Computed values

Task: estimate the harmonic transition-state theory on optB88-vdW//rev-vdW-DF2 result for the reaction Cu(hfac)(cod)* → Cu(cod)* + hfac* on Al-terminated θ-CuAl2(001) precovered with 1.6 hfac per nm² (1.83 nm² cell, cod: 1,5-cyclooctadiene, hfac: hexafluoroacetylacetonate) (remark: the same calculation in rev-vdW-DF2 missed its lab check on clean surfaces' barriers; the barrier may be far too high, as the path may not begin at the reactant's lowest pose; the surface itself rearranges; the layer rearranges into a higher form than its reference, and a lower one may exist; may be too fast, as any rise to the separated fragments isn't counted).
Answer: log10 of the unblocked reaction probability per gas-surface encounter at 300 °C (no blocking by the layer) 0.0

Q: What does RPBE on r2SCAN geometries give for vacancy-mediated migration of yttrium in Ti2AlN (P63/mmc) (occupying the Al lattice site, associated with a missing Al atom) (remark: not checked against measurements; an upper bound; activation energies built on it missed their lab check)?
A: The Em in the (001) plane is 0.73 eV and the highest saddle-point energy for solute jumps, relative to the most stable solute–vacancy pair is 0.08 eV.